At the r²SCAN+rVV10 level, Mg1 Pa1 Rb2 Se4 (P2/m) shows a cell volume per atom of 29.7 Å³ per atom. At the r2SCAN level, Ca2 Pd5 Zn12 (R-3m) shows a cell volume per atom of 16.3 Å³ per atom. At the r2SCAN level, ternary skutterudite Rh2Ge3Se3 shows a cell volume per atom of 19.8 Å³ per atom. According to r²SCAN+rVV10, Fr4 O5 Te1 (I4) has a cell volume per atom of 24.5 Å³ per atom. At the r2SCAN level, Nb1 Pt6 Zn1 (P4/mmm) shows a cell volume per atom of 15.2 Å³ per atom. At the r2SCAN level, CuPd4Se8 (F-43m) shows a cell volume per atom of 21.7 Å³ per atom. At the r2SCAN level, Co1 Eu1 Ge1 N1 (P4/nmm) shows a cell volume per atom of 15.1 Å³ per atom. At the r2SCAN level, Cu1 Pt5 (C2/m) shows a cell volume per atom of 14.7 Å³ per atom. At the r2SCAN level, Pd16 Se7 (I-43m) shows a cell volume per atom of 17.2 Å³ per atom. According to r²SCAN+rVV10, Cd1 Cl6 Dy1 Tl1 (P-31c) has a cell volume per atom of 30.2 Å³ per atom. At the r²SCAN+U level, Li5 Mn2 Ni1 O8 (C2/m) shows a cell volume per atom of 8.2 Å³ per atom. According to r2SCAN, Pt4 Si1 (P4/nmm) has a cell volume per atom of 15.4 Å³ per atom. According to r2SCAN, Ag1 Pd12 Ti3 (P4/mmm) has a cell volume per atom of 15.0 Å³ per atom. According to r2SCAN, Ca1 In5 Mn1 (P4/mmm) has a cell volume per atom of 24.4 Å³ per atom. According to r2SCAN, Ga2 Mg1 Sr1 Zn2 (P-3m1) has a cell volume per atom of 20.6 Å³ per atom. According to r²SCAN+rVV10, Ac1 Cl6 Cs2 Na1 (P2_1/c) has a cell volume per atom of 33.6 Å³ per atom. According to r2SCAN, Co1 Ge2 Sr1 (Cmcm) has a cell volume per atom of 19.7 Å³ per atom. According to r²SCAN+rVV10, Fr2 Mg2 S3 (C2/m) has a cell volume per atom of 30.1 Å³ per atom. At the r2SCAN level, DyErO2Te (P21/m) shows a cell volume per atom of 19.9 Å³ per atom. At the r²SCAN+rVV10 level, Sr2SeS (P4/mmm) shows a cell volume per atom of 28.8 Å³ per atom. According to r²SCAN+U, Cl5 Na2 Pu1 (Cmcm) has a cell volume per atom of 31.4 Å³ per atom. According to r²SCAN+U+rVV10, Cl6 Cs1 Fe1 Y1 (C2) has a cell volume per atom of 32.8 Å³ per atom. At the r2SCAN level, KNaCuP2O7 (P21/c) shows a cell volume per atom of 13.7 Å³ per atom. At the r2SCAN level, Ru1 Ti6 Zn5 (Cmmm) shows a cell volume per atom of 15.1 Å³ per atom. According to r²SCAN+U, Li2MnGeCl6 (R3) has a cell volume per atom of 21.4 Å³ per atom. According to r2SCAN, Ta9Te8 (P1) has a cell volume per atom of 24.0 Å³ per atom. At the r²SCAN+U level, Mn3 O16 P4 Ti1 (Pm) shows a cell volume per atom of 11.8 Å³ per atom. At the r²SCAN+rVV10 level, O4 Rb3 Sb1 (I-42m) shows a cell volume per atom of 24.2 Å³ per atom. At the r2SCAN level, Au5 Pt4 (I4/mmm) shows a cell volume per atom of 16.5 Å³ per atom. According to r2SCAN, Ce1 O8 Pa2 Tl1 (I-4m2) has a cell volume per atom of 13.5 Å³ per atom. At the r2SCAN level, Au1 Ga2 Pd3 (Ibam) shows a cell volume per atom of 15.8 Å³ per atom. At the r²SCAN+rVV10 level, Br5 La1 Pu1 (P2_1/m) shows a cell volume per atom of 31.7 Å³ per atom.